Computed values

- triclinic Ba2Ga2TaNbO10 (P-1): vdW-DF-cx (remark: doubtful: it includes the strain energy of another functional's geometry) enthalpy of mixing ΔH_mix from the C2/c end members BaGaTaO5 and BaGaNbO5 -2.506 meV per atom